{"compound": "tetragonal FeMn2CaSr3O10", "space_group": "I4mm", "method": "r²SCAN+U", "net moment [μB per atom]": 0.59}
{"compound": "tetragonal PdZrSc2", "space_group": "P4/mmm", "method": "DFT-r2SCAN", "remark": "metallic, and in good metals electrons carry most of the heat", "bulk over shear modulus": 2.32, "longitudinal sound speed [km/s]": 4.87, "transverse sound speed [km/s]": 2.55, "mean sound speed [km/s]": 2.85, "Debye temperature [K]": 308, "minimum lattice thermal conductivity [W/(m K)]": 0.73}
{"compound": "monoclinic MnSb2O6Te", "space_group": "C2/c", "method": "r²SCAN+U", "quadrupole coupling size (Sb) [MHz]": 464, "highest NQR line (Sb) [MHz]": 139, "field gradient Vzz (Te) [×10²¹ V/m²]": -54.2, "field gradient's asymmetry (Te)": 0.65}
{"compound": "tetragonal Ga2Cu5Fe", "space_group": "P4/mmm", "method": "DFT-r2SCAN", "interband ε2 (0.5 eV)": 30, "interband ε2 (0.75 eV)": 26, "interband ε2 (1 eV)": 24, "interband ε2 (1.25 eV)": 28, "interband ε2 (1.5 eV)": 26, "interband ε2 (2 eV)": 16}
{"compound": "tetragonal Ti2Si2AsSe", "space_group": "P4mm", "method": "DFT-r2SCAN", "unscreened plasma energy of free electrons [eV]": 3.60, "least unscreened plasma energy over polarisations [eV]": 1.99, "lowest plasmon [eV]": 19.95, "sunlight absorbed by an opaque piece [%]": 48, "daylight through a 10 nm film [%]": 19, "width of hyperbolic range [eV]": 0.00}
{"compound": "tetragonal Zn2Ir4FeZr", "space_group": "P4/mmm", "method": "DFT-r2SCAN", "magnetisation [T]": 0.42, "spin polarisation at Fermi level [%]": 53}
{"compound": "trigonal ordered Ba0.5Sr0.5CuAs", "space_group": "P-3m1", "method": "DFT-r2SCAN", "shear modulus [GPa]": 41.6, "Young's modulus [GPa]": 102, "Poisson ratio": 0.22, "density [g/cm³]": 5.87, "hydrostatic bulk modulus [GPa]": 60.0, "universal anisotropy index": 0.21}
{"compound": "orthorhombic Sn6GaLa3", "space_group": "Cmmm", "method": "DFT-r2SCAN", "shear modulus [GPa]": 28.4, "Young's modulus [GPa]": 72.7, "Poisson ratio": 0.28, "density [g/cm³]": 7.05, "hydrostatic bulk modulus [GPa]": 54.1, "universal anisotropy index": 0.78}